Calculated properties

## Ti2Sr5N6 (space group C2/c)
DFT-r2SCAN results
single-crystal elastic constant C11: 140 GPa
single-crystal elastic constant C12: 39.6 GPa
single-crystal elastic constant C13: 52.0 GPa
single-crystal elastic constant C22: 85.8 GPa
single-crystal elastic constant C23: 61.5 GPa
single-crystal elastic constant C33: 144 GPa

## Sr2IrSn2 (space group C2/m)
DFT-r2SCAN results
single-crystal elastic constant C44: 28.8 GPa
single-crystal elastic constant C55: 27.0 GPa
single-crystal elastic constant C66: 20.8 GPa
single-crystal elastic constant C15: 0.6 GPa
single-crystal elastic constant C25: 5.6 GPa
single-crystal elastic constant C35: -2.3 GPa

## Ca3Pd2Pt (space group Cmmm)
DFT-r2SCAN results
single-crystal elastic constant C44: 30.3 GPa
single-crystal elastic constant C55: 30.3 GPa
single-crystal elastic constant C66: 19.1 GPa

## Zr3Sc2Ge4 (space group P21/c)
DFT-r2SCAN results
single-crystal elastic constant C46: -3.5 GPa

## InBaO3 (space group Pm-3m)
DFT-r2SCAN results
single-crystal elastic constant C11: 220 GPa
single-crystal elastic constant C12: 66.5 GPa
single-crystal elastic constant C44: 32.2 GPa

## CoFe3 (space group Imma)
DFT-r2SCAN results
single-crystal elastic constant C11: 283 GPa
single-crystal elastic constant C12: 155 GPa
single-crystal elastic constant C13: 145 GPa
single-crystal elastic constant C22: 336 GPa
single-crystal elastic constant C23: 90.3 GPa
single-crystal elastic constant C33: 355 GPa

## BiSbF8 (space group P21/m)
r2SCAN+rVV10 results
single-crystal elastic constant C46: -1.1 GPa

## CaScSn6 (space group P4/mmm)
DFT-r2SCAN results
single-crystal elastic constant C11: 74.0 GPa
single-crystal elastic constant C12: 48.1 GPa
single-crystal elastic constant C13: 46.5 GPa
single-crystal elastic constant C33: 80.1 GPa
single-crystal elastic constant C44: 30.9 GPa
single-crystal elastic constant C66: 23.3 GPa

## AuPdLa2Ge2 (space group P-6m2)
DFT-r2SCAN results
single-crystal elastic constant C11: 162 GPa
single-crystal elastic constant C12: 94.2 GPa
single-crystal elastic constant C13: 49.8 GPa
single-crystal elastic constant C33: 119 GPa
single-crystal elastic constant C44: 34.3 GPa

## YAlSi2 (space group P-3m1)
DFT-r2SCAN results
single-crystal elastic constant C11: 142 GPa
single-crystal elastic constant C12: 74.6 GPa
single-crystal elastic constant C13: 51.1 GPa
single-crystal elastic constant C33: 128 GPa
single-crystal elastic constant C44: 52.7 GPa
single-crystal elastic constant C14: 12.1 GPa

## Pd6PtBi2 (space group C2/m)
DFT-r2SCAN results
single-crystal elastic constant C46: -2.0 GPa

## antifluorite Li2S (space group Fm-3m)
DFT-r2SCAN results
single-crystal elastic constant C11: 88.2 GPa
single-crystal elastic constant C12: 19.5 GPa
single-crystal elastic constant C44: 35.9 GPa